## Cu8Al intermetallic [No. 139]
r²SCAN results
cell volume per atom: 12 Å^3/atom

## strontium lutetium iridium oxide Sr3LuIrO6 [No. 167]
r²SCAN results
cell volume per atom: 14 Å^3/atom

## Nd2Cu2Cd [Cmmm]
PBEsol results
cell volume per atom: 22 Å^3/atom

## Pt2AuZn intermetallic [No. 123]
r²SCAN results
cell volume per atom: 15 Å^3/atom

## Co2Ir [Cm]
r²SCAN results
cell volume per atom: 12 Å^3/atom

## yttrium bismuth telluride Y4Bi3Te [No. 139]
r²SCAN results
cell volume per atom: 31 Å^3/atom

## WTe2 [R3m]
HSE06+D3 results
cell volume per atom: 23 Å^3/atom

## MnNi3Ga intermetallic [No. 65]
r²SCAN results
cell volume per atom: 12 Å^3/atom